First-principles data

Crystal & Space group & Theory & Energy of formation [eV per atom] \\
\hline
WMoRe4C4 & P-6m2 & r2SCAN & -0.10 \\
Pd8As & Cmmm, orthorhombic & r2SCAN & -0.17 \\
Cu2MoO4F2 & Pbcn & r2SCAN & -1.70 \\
Ba2PdMoTe4 & P1 & r2SCAN & -1.16 \\